PBEsol+DMFT run on TiMnRuAl intermetallic in F-43m finished: largest lasting moment of a d shell in the paramagnet = 2.036 μB, largest instantaneous moment of a d shell = 2.623 μB
SevenNet-l3i5 (machine-learned potential) run on Ag2F8Sb in C2/m finished: energy of formation = -1.81 eV per atom
SCAN+rVV10 run on ordered Sn0.3125Ge0.3125Si0.375 in P1, neutral tin antisite on the germanium site (site 1 of 5), 32 atoms per supercell finished: computed gap between filled and empty levels = 0.000 eV
r²SCAN+rVV10+SOC run on ruthenium monosulfide in P4/nmm, nanosheet, 4-layer stack finished: density of states within about 0.2 eV of the Fermi level = 0.288 states/eV per atom
optB86b-vdW+SOC run on GaNiO6Si2 in R3 finished: density of states within about 0.4 eV of the Fermi level = 0.302 states/eV per atom, largest spin moment on one atom = 1.180 μB, largest orbital moment on one atom, in size = 0.137 μB
rev-vdW-DF2 run on CdNa2Se4Si in I-4 finished: mean electron mass = 0.22 electron masses
mBEEF run on AlBaO8P2 in P-3m1, neutral hydrogen interstitial, supercell size: 36 atoms, reference: pure elements (remark: doubtful: it includes the strain energy of another functional's geometry) finished: defect formation energy = -1.45 eV
r²SCAN+rVV10 run on CrRu5 intermetallic in Cm, neutral chromium antisite on the ruthenium site (site 1 of 5), 36 atoms per supercell finished: density of states within about 0.4 eV of the Fermi level = 0.893 states/eV per atom
PBEsol run on Mn3Co intermetallic in I4/mmm (remark: doubtful) finished: density of states within about 0.2 eV of the Fermi level = 0.990 states/eV per atom, spin polarisation near the Fermi level = 17.24 %, shear modulus (Hill average) = 152.8 GPa, Young's modulus (Hill average) = 374.5 GPa, elastic constant C11 = 343.6 GPa, elastic constant C12 = 176.7 GPa
PBEsol run on Ca3Au8Sn3 intermetallic in P-1, neutral gold antisite on the tin site (8-fold site), supercell size: 28 atoms, reference: pure elements finished: defect formation energy = 0.38 eV
LDA run on GeI2La2 in R-3m, nanosheet, 3-layer stack finished: ionization potential = 5.09 eV
optB86b-vdW run on rutile tin(IV) oxide in P42/mnm, ruthenium substituting for tin, site fraction 1/8 (remark: doubtful: it includes the strain energy of another functional's geometry) finished: substitution energy = 2.77 eV
rVV10 run on technetium(III) bromide in Pmmn, neutral technetium monovacancy, supercell of 32 atoms, under bromine-rich conditions finished: defect formation energy = -1.91 eV
PBEsol run on scheelite-type LuVO4 in I41/a, Ca substituting for Lu, 1 in 4 finished: substitution energy = 3.58 eV
PBEsol run on Mo5Ru8Co in Cm finished: density of states within about 0.4 eV of the Fermi level = 0.996 states/eV per atom
r²SCAN+rVV10 run on Pt6Zn8Al in R-3, (10-11) surface, 11.7 Å film finished: work function = 4.65 eV